Relaxed structures from a DFT study of Hf on In's site next to Zn on Ga's site in InGaZnO4 (P2/m); Ga and Zn ordered in rows, on the In site with 6 O at a mean 2.19 Å

They can include metastable forms, forms that only their symmetry keeps from distorting, and reference structures, such as a clean host or a free molecule. Many lattices were held, and may come from another functional. Learned potentials proposed many of the starting structures, and made any amorphous part.

A supercell with the defect (23 Ga, 1 Hf, 23 In, 96 O and 25 Zn atoms, charge +1, net moment 1 μB), relaxed in HSE06:
168
Lattice="-6.6269 -7.6318 8.5523 -6.6422 7.5823 -8.6074 -3.3892 -9.5682 -8.6349" pbc="T T T"
O -10.005 -1.939 -14.891
Ga -8.457 -2.994 -14.776
O -13.336 -5.78 -12.836
O -6.712 -5.79 -12.787
O -8.348 -2.943 -12.829
O -10.002 -0.056 -12.822
O -10.015 -5.766 -12.663
O -11.66 -2.95 -12.712
O -8.315 2.811 -12.647
In -9.995 -1.98 -11.777
In -11.681 -4.833 -11.66
In -8.359 -4.831 -11.662
In -6.685 -1.96 -11.67
In -8.346 0.887 -11.678
O -11.719 -6.77 -10.693
O -6.71 -3.873 -10.683
O -8.385 -1.038 -10.687
O -8.367 -6.735 -10.557
O -10.011 -3.833 -10.556
Zn -11.692 -6.748 -8.706
Zn -5.036 -6.719 -8.679
Zn -6.688 -3.862 -8.694
Zn -8.327 -0.999 -8.705
Ga -6.716 -9.587 -8.614
Ga -14.99 -6.757 -8.642
Ga -8.379 -6.73 -8.615
Ga -10.025 -3.881 -8.618
Ga -5.024 -1.003 -8.61
Ga -6.664 1.856 -8.594
Ga -8.319 4.704 -8.584
O -6.686 3.745 -8.467
O -13.391 -7.706 -8.353
O -6.761 -7.703 -8.411
O -8.409 -4.842 -8.445
O -9.979 -7.657 -8.314
O -11.621 -4.8 -8.333
O -4.978 -4.776 -8.3
O -10.107 -1.956 -8.345
O -6.628 -1.921 -8.316
O -8.274 0.934 -8.309
O -6.737 -9.607 -6.47
O -15.062 -6.74 -6.489
O -8.39 -6.729 -6.473
O -10.029 -3.903 -6.481
O -6.691 1.848 -6.461
O -8.332 4.685 -6.469
O -9.93 -9.538 -6.352
O -3.405 -3.853 -6.437
O -13.255 -3.846 -6.374
O -6.621 -3.815 -6.353
O -8.249 -0.959 -6.354
O -5.049 -1.017 -6.444
O -13.408 -9.642 -6.257
O -11.581 -6.671 -6.326
O -4.969 -6.664 -6.35
O -9.901 1.894 -6.343
O -4.944 4.708 -6.275
Zn -11.592 -10.599 -6.161
Ga -8.337 -10.531 -6.183
Ga -9.979 -7.66 -6.163
Zn -13.327 -7.593 -6.154
Ga -3.367 -7.645 -6.16
Ga -5.003 -4.779 -6.158
Ga -8.286 0.923 -6.156
Zn -5.049 -10.53 -6.091
Zn -6.689 -7.658 -6.104
Ga -11.632 -4.799 -6.142
Zn -9.946 -1.969 -6.147
Ga -6.642 -1.938 -6.145
Zn -8.323 -4.807 -6.048
Zn -3.353 -1.927 -6.026
Zn -4.993 0.916 -6.044
Zn -6.65 3.757 -6.009
O -11.702 -1.053 -5.834
O -11.651 -10.523 -4.157
O -8.355 -10.544 -4.237
O -9.982 -7.674 -4.216
O -11.649 -4.79 -4.197
O -5.016 -4.778 -4.211
O -6.653 -1.946 -4.202
O -8.287 0.924 -4.221
O -9.989 -13.385 -4.104
O -13.3 -7.684 -4.149
O -6.671 -7.644 -4.117
O -8.295 -4.802 -4.064
O -9.912 -1.996 -4.125
O -4.97 0.94 -4.056
O -11.628 0.973 -4.124
O -3.324 -1.909 -4.045
Hf -11.635 -1.013 -3.508
In -6.701 -9.579 -3.168
In -5.017 -6.681 -3.157
In -11.672 -12.444 -3.137
In -8.35 -12.431 -3.087
In -10.001 -9.581 -3.119
In -11.646 -6.732 -3.133
In -8.325 -6.721 -3.069
In -6.661 -3.847 -3.06
In -3.353 -3.834 -3.058
In -8.292 -0.994 -3.112
In -5 -0.978 -3.059
In -9.949 1.881 -3.12
In -13.31 -3.889 -3.033
In -9.966 -3.87 -3.048
In -1.698 -0.97 -2.991
In -6.639 1.877 -3.05
In -3.326 1.887 -3.044
O -11.647 -2.759 -2.187
O -10.081 -0.112 -2.223
O -11.696 -14.368 -2.111
O -6.713 -11.454 -2.074
O -8.332 -8.652 -2.088
O -5.014 -8.606 -2.064
O -10.013 -5.782 -2.087
O -3.395 -5.769 -2.067
O -5.025 -2.896 -2.062
O -6.683 -0.044 -2.062
O -8.335 -14.347 -1.983
O -10.015 -11.479 -2.003
O -11.651 -8.632 -2.005
O -13.292 -5.801 -1.992
O -8.312 -2.88 -1.956
O -6.634 -5.777 -1.948
O -1.701 -2.881 -1.914
O -3.329 -0.008 -1.921
Zn -9.969 -0.051 -0.263
Ga -5.005 -8.601 -0.228
Zn -11.611 -2.858 -0.173
Zn -13.216 -0.073 -0.184
Ga -10.01 -11.481 -0.057
Zn -6.678 -11.456 -0.085
Zn -8.313 -8.621 -0.1
Zn -9.979 -5.759 -0.096
Zn -3.335 -5.733 -0.093
Zn -4.998 -2.883 -0.078
Zn -6.653 -0.031 -0.074
Ga -6.68 -5.767 -0.009
Ga -8.32 -2.897 -0.007
O -8.4 -12.444 0.141
O -10.036 -9.602 0.142
O -9.951 -15.294 0.231
O -11.689 -6.758 0.155
O -6.709 -3.887 0.177
O -1.693 -0.979 0.175
O -5.051 -6.799 0.265
O -8.274 -6.691 0.269
O -9.936 -3.813 0.254
O -3.287 -3.803 0.311
O -8.328 -1.039 0.277
O -4.928 -0.944 0.31
O -6.518 -9.471 0.385
O -11.569 -0.975 0.43
O -6.705 -5.775 2.124
O -8.26 -8.577 2.235
O -9.899 -5.731 2.241
O -8.345 -2.965 2.163
O -4.92 -2.845 2.261
Ga -6.664 -9.555 2.448
Zn -8.342 -12.398 2.531
Ga -8.293 -6.699 2.463
Zn -4.983 -6.657 2.46
Ga -9.951 -3.857 2.459
Zn -6.626 -3.847 2.548
Ga -3.302 -3.805 2.461
O -6.736 -9.6 4.429
O -8.286 -6.709 4.407
In -6.635 -5.718 5.554
O -6.518 -7.729 6.418
